| Crystal | Space group | Case | Theory | Remark | Result |
|---|---|---|---|---|---|
| monoclinic ZrO2 | P21/c | S on O's site, charge +3, spin 1/2, on the O site with 3 Zr at a mean 2.09 Å, about C1 symmetry, nucleus: Zr with 7 O at 2.02 to 2.38 Å, 3.46 Å from the atom with the most spin | DD-PBE0 on HSE06 geometries | this charge is never the stable one | ⁹¹Zr quadrupole coupling constant C<sub>Q</sub> 35.7 MHz; N↑ − N↓ in the atom's Voronoi cell 0.007 electrons |
| TaI<sub>2</sub>/Al-terminated Al<sub>3</sub>Ta(110) with an C precoverage of 9.3 nm⁻² | - | 1.4 nm² of surface per periodic cell | optB88-vdW//rev-vdW-DF2 | the same calculation in rev-vdW-DF2 missed its lab check on clean surfaces; the surface itself rearranges; the layer rearranges into a lower form than its reference; a pose with a barely broken bond is lower; an adsorbed state may be short-lived; the layer has a lower arrangement that the search missed; the search may have missed a lower arrangement of the layer; may include a further rebuilding of the surface | ΔE<sub>f</sub> (vs. Ta(s), HI(g), H<sub>2</sub>(g)) -4.33 eV |
| parallel-plate capacitor of wurtzite-type Al<sub>0.67</sub>Sc<sub>0.33</sub>N(0001) with both Pt(111) plates grounded | - | 8 cation planes thick, ordered alloy with zigzag chains of the rarer cation, fcc Pt strained to fit the film, abrupt single-domain model, polarized from bottom to top, with one added N atom in the layer of cation plane 7 from the bottom, one per 55 Å², neutral cell | r2SCAN+rVV10 | not checked against measurements | formation energy of the inserted nitrogen atom relative to N<sub>2</sub> at 0 K, uncorrected 2.86 eV; number of electrons accepted from the defect by the atoms of the bottom electrode itself, from Bader charge analysis 0.00; electrons transferred from defect to top-electrode atoms (Bader) -0.09; Bader charge of the added N -1.21 e |
| 4H-SiC | - | Ru-on-Si substitution (Ru<sub>Si</sub>), 4H polytype, charge +1, spin 1/2, on the hexagonal site of Si, about C1 symmetry, nucleus: Si with 4 C at 1.88 to 1.91 Å, 3.11 Å from the atom with the most spin | DD-PBE0 on HSE06 geometries | sensitive to the k-mesh | N↑ − N↓ in the atom's Voronoi cell 0.019 electrons |